{"compound": "diamond cubic silicon", "system": "germanium on a lattice site adjacent to an interstitial copper atom, net magnetization 0 μB (q = +1), 1 μB (q = 0)", "method": "DD-r²SCAN", "remark": "such barriers missed their lab check, and real ones can be far lower", "non-radiative electron-capture barrier by Marcus theory, starting from charge state +1 [eV]": 0.74}
{"compound": "alpha-quartz silica", "system": "silicon vacancy adjacent to an interstitial hydrogen atom, lowest formation energy configuration for each q", "method": "DD-r²SCAN", "remark": "depends on the cell's size; not checked against measurements", "relaxation volume for q = +1, EF at the VBM [Å^3]": -7.7, "V_rel (q = +1, EF = CBM) [Å^3]": 13.0}
{"compound": "unpassivated RuO2(110) surface", "system": "etch step XeF2(g) → 2 F (each on 1 Ru) + Xe (near the surface, with no covalent bond to it) (XeF2 breaking its Xe-F bond), 1.18 nm² supercell", "method": "rev-vdW-DF2//r²SCAN+rVV10", "remark": "not checked against measurements; its electronic state is in doubt; r2SCAN+rVV10's magnetism here may be an artefact", "energy of reaction, separated reactants to product [eV]": -4.94}
{"compound": "β-silicon nitride", "system": "substitutional aluminum on the silicon site adjacent to a silicon-on-nitrogen antisite defect, charge +1, spin 1/2, on the N site with 3 Si at a mean 1.73 Å, about C1 symmetry, nucleus: N with 2 Si at 1.68 to 1.71 Å and 1 Al at 1.79 Å, 2.67 Å from the atom with the most spin", "method": "HSE06 hybrid DFT", "remark": "this charge is never the stable one", "¹⁴N isotropic hyperfine coupling constant [MHz]": 26.3, "¹⁴N anisotropic hyperfine constant b (A∥ = a + 2b) [MHz]": 5.14, "net unpaired spin inside the atomic Voronoi polyhedron [electrons]": 0.099, "atomic s spin population ρs (PAW sphere) [electrons]": 0.010, "integrated p spin density inside the atomic PAW sphere [electrons]": 0.065}
{"compound": "amorphous In-Ga oxide (In:Ga = 2:1)", "system": "108 O atoms, defect-free, quenched sample 6", "method": "HSE06 on r²SCAN geometries", "remark": "such values missed their lab check; a learned potential made the glass", "mean absolute ¹⁷O NQCC (C_Q) over all O nuclei [MHz]": 3.97, "site-averaged magnitude of the ¹⁷O NMR quadrupolar coupling C_Q (58 sites with 3 metal atoms in the first coordination shell) [MHz]": 5.10, "site-averaged magnitude of the ¹⁷O NMR quadrupolar coupling C_Q (50 sites with 4 metal atoms in the first coordination shell) [MHz]": 2.66}
{"compound": "hydroxylated wurtzite ZnO(0001) (5.6 bridging OH/nm²)", "system": "surface Zn atom (bonded to 3 O, and to C of the adsorbate; 1.1 Å below the adsorbate-free surface's top heavy atom) beside intact adsorbed CO, surface concentration Γ = 0.92 nm⁻²", "method": "r²SCAN ΔSCF on r²SCAN+rVV10 geometries", "remark": "the slab has an unscreened polarization field; the slab's own field lowers the top's lines by roughly 0.2 eV against the substrate's; a bond of the surface opens", "Zn 2p3/2 CLS relative to the substrate component [eV]": 0.11, "initial-state part of BE(Zn 2p3/2) − BE(substrate Zn 2p3/2) [eV]": 0.52}
{"compound": "amorphous-phase InGaZnO4 with a clean, unfunctionalized surface", "system": "etch step NF3(g) → F (on 2 Zn) + NF2 (on 1 O) (NF3 breaking its N-F bond), cell area 1.16 nm²", "method": "HSE06-D3(BJ)//r²SCAN+rVV10", "remark": "not checked against measurements; one patch of a glass that a learned potential made", "reaction barrier measured from the adsorbed initial state [eV]": 0.58, "TS energy relative to isolated reactants [eV]": 0.21, "reverse barrier [eV]": 2.13, "effective activation energy Ea,eff (greatest rise from any state to any later state) [eV]": 0.58}
{"compound": "the reaction SiH2I2* → SiHI2* + H* on Si-terminated C54-TiSi2(111) precovered with 3.9 (Cp) per nm²", "system": "1.82 nm² cell", "method": "RPBE//rev-vdW-DF2", "remark": "an adsorbed state may be short-lived; it may split as it lands; the layer has a lower arrangement that the search missed; the layer rearranges into a higher form than its reference, and a lower one may exist; only an estimate, as no saddle converged; the reactant is unbound in this method, so this means little", "activation energy from the adsorbed reactant [eV]": 2.11}
{"compound": "Rh impurity at the bcc-Mo Σ13(510)[001] STGB", "system": "solute coverage of one atom per 0.76 nm²", "method": "RPBE", "remark": "the same calculation in r2SCAN missed its lab check", "solute binding energy at the most stable site relative to a substitutional site in bulk Mo, negative if bound [eV]": -0.92}
{"compound": "ligand redistribution MoI4(g) + BCl3(g) → MoClI3(g) + BCl2I(g)", "method": "CCSD(T)//ωB97X-D3(BJ)", "remark": "not checked against measurements", "ΔH_rxn at 298 K [kJ/mol]": 40.7}
{"compound": "amorphous GaZnO_x (Ga/Zn = 1/5)", "system": "O atom (neighbours Ga at 1.91 Å (which has 4 O), Zn at 1.96 Å (4 O), Zn at 1.98 Å (3 O), Zn at 1.98 Å (3 O); 2.64 Å from the defect) at an O vacancy holding one H (charge +1; as H on metal; the missing O was bonded to 5 Zn; nearest metals Zn at 2.1 Å, Zn at 2.1 Å, Zn at 2.4 Å, Zn at 2.4 Å and Zn at 2.8 Å)", "method": "r²SCAN ΔSCF", "remark": "not checked against measurements; a learned potential made the glass; without the cell's charged background, about 0.2 eV higher per unit of positive charge", "core-electron binding energy shift ΔCEBE of O 1s from the O mean in the defect-free film [eV]": 0.75}
{"compound": "amorphous InGaO_x (In/Ga = 1/5)", "system": "O atom (bonded to 3 Ga; 2.74 Å from the defect) at interstitial H (charge -1; as a hydroxyl; nearest metals Ga at 2.5 Å, In at 2.7 Å, Ga at 2.7 Å, Ga at 2.9 Å and Ga at 2.9 Å)", "method": "LAK on r²SCAN geometries", "remark": "such values missed their lab check; a learned potential made the glass; metals trap two of the electrons, and in HSE06 such forms are almost never as stable as charge +1", "¹⁷O quadrupolar coupling constant C_Q [MHz]": 5.18}